DFT results

* Sn2MnSe3S3 [Cm, no. 8], +1% biaxial strain in the (001) plane: PBEsol+DMFT max. long-lived d moment (PM state) 3.430 μB, instantaneous d-shell moment (maximum over sites) 3.635 μB
* Sc4PtNi2Ga [R-3m, no. 166]: SCAN+rVV10 heat of formation -0.84 eV per atom
* MgVRh2 [Fm-3m]: LDA (VWN) electronic density of states near the Fermi level (within about 0.2 eV) 1.268 states/eV per atom, Fermi velocity averaged over the Fermi surface 2.037 10⁵ m/s, DOS spin polarization near E_F 15.81 %, highest spin magnetic moment among all atomic sites 0.177 μB
* Co5Pd3 [R3m, no. 160]: EAM (force field) (remark: without LO-TO splitting) highest phonon wavenumber at q = 0 (without LO–TO splitting) 301 cm⁻¹
* Cu3VSe2Te2 [Cmm2], P1 order: r2SCAN volume per atom 23.7 Å³ per atom
* LiTmS2 [R-3m, no. 166]: HSE06 (remark: doubtful) computed E_gap 2.69 eV
* ordered Ge5Sn1.5Si0.5C [Cm, no. 8], +1.2% uniaxial strain along [010]: SevenNet-l3i5 (machine-learned potential) E_strained − E_unstrained 0.492 meV/atom, uniaxial stress (tension positive) 0.578 GPa
* Rb3RhH6 [Fm-3m, no. 225], at 1.5 GPa: PBEsol conduction-band effective mass 0.53 mₑ
* NbCu2 [Immm, no. 71]: HSE06 volume per atom 13.8 Å³ per atom
* LiSr2AuO4 [P4/mmm]: PBEsol volume per atom 13.7 Å³ per atom
* L12 Pd3Sn [Pm-3m, no. 221], -1% biaxial strain in the (001) plane: LAK E_strained − E_unstrained 1.830 meV/atom, average in-plane stress (tensile positive) -1.685 GPa
* tetragonal Nb5Ge3, at 5 GPa: PET-MAD-S 1.6 (machine-learned potential) volume per atom 16.4 Å³ per atom
* InCdTiCl6 [P312, no. 149]: PBEsol0 net magnetic moment μ 0.11 μB per atom
* B3N2As [Fmm2]: r2SCAN+D3(BJ) volume per atom 12.1 Å³ per atom
* Sr2Au6Ge [Fm-3m, no. 225]: r2SCAN crystal density 11.75 g/cc, mean nearest-neighbour distance 2.749 Å, lattice parameter a 9.315 Å, mean distance d_avg of the 6 nearest atoms from the Ge site 2.590 Å
* Fe2Ni12GaGe [I4/mmm]: r2SCAN computed E_gap 0.00 eV